CdAs2 in I4122
functional: hybrid DFT (HSE06)
heat of formation: -0.1 eV/atom
measured: formation enthalpy -4.2 kcal/mol, or -0.0607 eV/atom (298 K)